First-principles data

[PBE] Al2NP (R-3m), (10-10) surface plane, 4.6-Å-thick slab: surface energy γ = 0.50 J/m^2
[PBEsol] PtPdGeSi (Pmn2_1), (100) surface plane, 3.6-Å-thick slab: surface energy γ = 1.21 J/m^2
[MACE-MPA-0+D3(BJ) (machine-learned potential)] zircon-type HfSiO4, (110) surface plane, 7.0-Å-thick slab: surface energy γ = 1.58 J/m^2
[PBE] IrPd2 (Cmmm), (010) surface, 11.6 Å film: surface energy γ = 2.44 J/m^2
[PBE+D4] In2NAs (P3m1), (11-20) surface plane, 3.9-Å-thick slab (remark: doubtful: it includes the strain energy of another functional's geometry): surface energy γ = 0.47 J/m^2
[PBE] hcp Cu, (0001) surface plane, 10.6-Å-thick slab: surface energy γ = 1.25 J/m^2; vs experiment: Cu (Fm-3m): mean surface energy 1.72 J/m² (solid at melting point)
[PBEsol] Ni2In3 (P-3m1), (0001) surface plane, 15.9-Å-thick slab: surface energy γ = 1.22 J/m^2
[r²SCAN] rock-salt HfN (Fm-3m), (001) surface, 6.8 Å film (remark: doubtful: it includes the strain energy of another functional's geometry): surface energy γ = 1.67 J/m^2
[PET-OMAD-S (machine-learned potential)] Al3PAs2 (P3m1), (11-20) surface plane, 5.9-Å-thick slab: surface energy γ = 0.89 J/m^2
[PBEsol] fluorite CdF2 (Fm-3m), (111) surface plane, 9.5-Å-thick slab (remark: doubtful: it includes the strain energy of another functional's geometry): surface energy γ = 0.44 J/m^2
[r²SCAN] BaGeO3 (P212121), (001) surface, 19.3 Å film: surface energy γ = 0.42 J/m^2
[r2SCAN+D3(BJ)-ATM] WGeSi (I4mm), (110) surface plane, 11.6-Å-thick slab: surface energy γ = 2.42 J/m^2
[PET-OMat-S (machine-learned potential)] TaNbN2 (Pmc21), (010) surface, 5.7 Å film: surface energy γ = 1.55 J/m^2
[SevenNet-l3i5+D3(BJ) (machine-learned potential)] RhTaO4 (I41md), (110) surface, 4.7 Å film: surface energy γ = 1.33 J/m^2
[PBE] Ga2InPAs2 (I-4m2), (100) surface plane, 4.0-Å-thick slab (remark: doubtful: it includes the strain energy of another functional's geometry): surface energy γ = 0.43 J/m^2
[PBEsol] Ti2CN (R-3m), (10-10) surface plane, 3.5-Å-thick slab: surface energy γ = 3.00 J/m^2